Computed values

* CsCl-type YRh: DFT (r2SCAN) net magnetic moment μ 0.0 μ_B/atom
* LiMnP2 [P63/mmc]: DFT (r2SCAN) net magnetic moment μ 0.0 μ_B/atom
* Rb$_2$ZrSCl$_4$ [P4/mmm]: DFT (r2SCAN) net magnetic moment μ 0.0 μ_B/atom
* Nd$_2$Ti$_2$O$_5$Se$_2$ [I4/mmm]: hybrid DFT (HSE06) (remark: 4f moments left out) net magnetic moment μ 0.0 μ_B/atom
* MgZr$_2$N$_3$ (magnesium zirconium nitride) [C2/m]: DFT (PBEsol) net magnetic moment μ 0.0 μ_B/atom
* Al$_2$TeO$_6$ [P312]: r2SCAN+rVV10 net magnetic moment μ 0.0 μ_B/atom
* bismuth copper oxysulfide [P4/nmm]: hybrid DFT (HSE06) net magnetic moment μ 0.0 μ_B/atom
* SrGeH [Cmcm]: DFT (PBEsol) net magnetic moment μ 0.0 μ_B/atom
* Mo$_2$BTeSe$_4$ [P-3m1]: r2SCAN+D4 net magnetic moment μ 0.0 μ_B/atom
* thallium fluoroberyllate [P3]: vdW-DF-cx net magnetic moment μ 0.0 μ_B/atom
* molybdenum trioxide [R-3c]: DFT (r2SCAN) net magnetic moment μ 0.0 μ_B/atom
* YBCO (Ba2YCu3O7): DFT (r2SCAN) net magnetic moment μ 0.0 μ_B/atom
* BaMg$_2$NiH$_8$ (barium magnesium nickel hydride) [P-3m1]: r2SCAN+rVV10 net magnetic moment μ 0.0 μ_B/atom
* RbNa4PbSb [R3m]: DFT (r2SCAN) net magnetic moment μ 0.0 μ_B/atom
* Ni$_3$GaAl$_3$Si$_2$ (nickel gallium aluminum silicide) [I-4m2]: DFT (r2SCAN) net magnetic moment μ 0.0 μ_B/atom
* In-Sn compound In$_3$Sn [Pm-3m]: DFT (r2SCAN) net magnetic moment μ 0.0 μ_B/atom
* CuTe2 [Pnnm]: r2SCAN+rVV10 net magnetic moment μ 0.0 μ_B/atom
* CsLuMgS$_3$ (cesium lutetium magnesium sulfide) [Cmcm]: HSE06+D3 net magnetic moment μ 0.0 μ_B/atom
* Mg3Au2Bi [P4/mmm]: DFT (r2SCAN) net magnetic moment μ 0.0 μ_B/atom
* Rb2PbGeCl6 [Pc]: DFT (r2SCAN) net magnetic moment μ 0.0 μ_B/atom
* anti-Ruddlesden-Popper Sr$_4$P$_2$O [I4/mmm]: r2SCAN+rVV10 net magnetic moment μ 0.0 μ_B/atom
* Ca$_4$N$_2$S [Fd-3m]: DFT (r2SCAN) net magnetic moment μ 0.0 μ_B/atom
* L12 La$_3$In [Pm-3m]: r2SCAN+rVV10 (remark: the magnetic order is undecided) net magnetic moment μ 0.2 μ_B/atom
* vanadium diselenide [P-3m1]: DFT (PBEsol) (remark: the magnetic order is undecided) net magnetic moment μ 0.0 μ_B/atom